{"compound": "beryllium-doped BP with a dopant concentration of 10^17.3 cm⁻³, grown at 725 °C and anion share 0.6", "method": "VASP (PBEsol with hybrid band edges)", "log10 of the holes per cm³": 17.20, "acceptor level [eV]": 0.0792, "supersaturation [eV]": -0.0502}
{"compound": "CuGaSe2 doped to 10^20.7 cm⁻³ with zinc and grown in a hydrogen ambient (10^0 bar, 950 °C, anion share 1, copper share 1)", "method": "VASP (PBEsol)", "log10 of the holes per cm³": 21.07, "acceptor level [eV]": 0.0408, "log10 of the compensating charge per cm³": 20.16, "supersaturation [eV]": -0.307}
{"compound": "sodium-doped SnS with a dopant concentration of 10^20 cm⁻³, grown at 700 °C and anion share 1", "method": "Our DFT code (r2SCAN)", "log10 of the holes per cm³": 20.45, "log10 of the solubility per cm³": 20.73, "supersaturation [eV]": -0.263}
{"compound": "GaSb doped to 10^20.05 cm⁻³ with zinc, grown at 600 °C in 10^−1 bar of hydrogen with the anion chemical potential a fraction 0.7 of the way from the anion-poor to the anion-rich limit, and subsequently annealed at 400 °C", "method": "VASP (PBEsol with hybrid band edges)", "log10 of the holes per cm³": 20.05, "acceptor level [eV]": 0.0107, "log10 of the compensating charge per cm³": 16.66, "log10 of the solubility per cm³": 20.30, "supersaturation [eV]": -0.142}
{"compound": "CuInSe2 with 10^18.6 cadmium dopant atoms per cubic centimetre, synthesized at 550 °C with the anion share set to 1 and the copper share to 1", "method": "VASP (PBEsol)", "log10 of the holes per cm³": 20.83, "log10 of the compensating charge per cm³": 19.38, "supersaturation [eV]": -0.490}
{"compound": "GaAs doped to 10^20 cm⁻³ with zinc, grown at 800 °C in 10^−4 bar of hydrogen with the anion chemical potential a fraction 0.7 of the way from the anion-poor to the anion-rich limit, and subsequently annealed at 600 °C", "method": "VASP (PBEsol)", "log10 of the holes per cm³": 20.00, "acceptor level [eV]": 0.0212, "log10 of the compensating charge per cm³": 15.43, "supersaturation [eV]": -0.457}
{"compound": "germanium (dopant: gallium, concentration: 10^15.1 atoms/cm³, growth temperature: 600 °C)", "method": "VASP (PBEsol)", "log10 of the holes per cm³": 18.78, "acceptor level [eV]": 0.00790, "supersaturation [eV]": -1.61}
{"compound": "GaAs:Be (30% GaP, [Be] = 10^16.87 cm⁻³, growth temperature 720 °C, anion share 0.4)", "method": "Our DFT code (r2SCAN)", "log10 of the holes per cm³": 16.85, "log10 of the solubility per cm³": 20.21, "supersaturation [eV]": -1.15}